DFT results

We ran r²SCAN on TaCo3Ga2 (P-3m1) and found that its Ta spin moment magnitude (with SOC) is 0.16 Bohr magnetons, its Co spin moment magnitude (with SOC) is 0.89 Bohr magnetons and its total spin mag. moment incl. SO coupling is 2.06 μB per formula unit.